Computed values

At the ωB97X-D3(BJ) level, the gas-phase oxidative addition Pt(acac)2 + CH4 → PtH(acac)2(CH3) (acac: acetylacetonate) shows an entropy of the singlet transition state for step 2 of 2 relative to the separated reactants at 298 K and 1 bar of -110.8 J/(mol K) and a zero-point energy contribution to the transition-state enthalpy relative to the separated reactants (singlet pathway, step 2 of 2) of -4.7 kJ/mol.
According to ωB97X-D3(BJ), the gas-phase ligand exchange Ni(CH2CHCH2)Cp + Al(C2H5)3 → Ni(C2H5)Cp + Al(CH2CHCH2)(C2H5)2 (remark: spin-contaminated) has an entropy of the singlet transition state for step 1 of 2 relative to the separated reactants at 298 K and 1 bar of -199.8 J/(mol K) and a zero-point energy contribution to the transition-state enthalpy relative to the separated reactants (singlet pathway, step 1 of 2) of 2.9 kJ/mol.
At the ωB97X-D3(BJ) level, the homogeneous gas-phase protolytic reaction between RhF$_{6}$ and CH$_{3}$CH$_{2}$OH producing Rh(CH$_{3}$CH$_{2}$O)F$_{5}$ and HF (remark: spin-contaminated) shows a transition-state entropy at 298 K and 1 bar (relative to the separated reactants, doublet path, step 2 of 2) of -125.8 J/(mol K) and a zero-point contribution to the transition-state enthalpy (relative to the separated reactants, doublet path, step 2 of 2) of -9.4 kJ/mol.
At the ωB97X-D3(BJ) level, the gas-phase reaction of Ir(hfac)(CO)2 with HI giving IrI(CO)2 and hexafluoroacetylacetone (enol form) (Hhfac: hexafluoroacetylacetone (enol), hfac: hexafluoroacetylacetonate) shows an entropy of the singlet transition state for step 2 of 2 relative to the separated reactants at 298 K and 1 bar of -145.6 J/(mol K) and a zero-point energy contribution to the transition-state enthalpy relative to the separated reactants (singlet pathway, step 2 of 2) of 5.2 kJ/mol.